Computed values

Compound; Space group; Theory; Result
Na2BaMnI6; R3; r2SCAN+U+rVV10 shifted to the HSE06 gap; "refractive index at long wavelengths 1.93; electronic permittivity 3.71; refractive index at 589 nm 1.99; birefringence at long wavelengths 0.001; birefringence at 589 nm 0.001; Abbe number 22"
SrPbHg2F8; #119; r²SCAN; "mean Bader basin volume (Sr) 16.2 Å³; mean Bader basin volume (Pb) 20.1 Å³; mean Bader basin volume (Hg) 17.8 Å³; mean Bader basin volume (F) 14.0 Å³"
InNpO4(OH)2; P-1; r²SCAN; "mean Bader charge (In) 2.07 e; mean Bader charge (Np) 3.00 e; mean Bader charge (O) -1.05 e; mean Bader charge (H) 0.61 e"
Sr2CaZn6; #191; r²SCAN; "permittivity at 633 nm (ε1) -13; permittivity at 633 nm (ε2) 6.2"
LaY2Pt2; #127; r²SCAN; volume 24.7 Å³/atom
BaSrFe4O8; P-31m; r2SCAN+U shifted to the HSE06 gap; "onset of direct absorption at 1 per μm 4.76 eV; calculated onset above band gap 0.01 eV; onset of direct absorption at 10 per μm 4.83 eV; direct absorption at 589 nm 0.00 per μm; efficiency of an ideal solar cell 0.5 μm thick by direct absorption 0.0 %"
La5C2Br9; #62; r2SCAN+SOC; "valence spin splitting 0.00 meV; valence spin splitting coefficient α 0.00 eV Å; conduction spin splitting 0.00 meV; conduction spin splitting coefficient α 0.00 eV Å"
W3MoAl; C2/m; r²SCAN; "states at the Fermi level per eV per atom of its element (W 5d) 0.50; states at the Fermi level per eV per atom of its element (Mo 4d) 0.54; states at the Fermi level per eV per atom of its element (Al 3p) 0.13"
TiMnNi2Pt2Al2; #115; r²SCAN; "unscreened plasma energy of free electrons 4.55 eV; least unscreened plasma energy over polarisations 2.90 eV; lowest plasmon 17.39 eV; sunlight absorbed by an opaque piece 46 %; daylight through a 10 nm film 22 %; width of hyperbolic range 0.00 eV"
Cs2ReCl5F; #107; r2SCAN+rVV10; largest spin moment within a sphere 1.34 μB
C12H14CuN4O4; #43; r2SCAN+rVV10; "electron density of states mass 16 m_e; effective density of conduction states at 300 K 1.7e+21 per cm³; distance to the next conduction band of its spin 1.84 eV; hole mass 37 m_e; hole density of states mass 14 m_e; effective density of valence states at 300 K 1.3e+21 per cm³"
LiAg2MnCl6; #1; r2SCAN+U shifted to the HSE06 gap; "refractive index at 589 nm (at 12° from c) 0.97; refractive index at 589 nm (at 50° from a) 1.49; refractive index at 589 nm (at 48° from b) 1.69"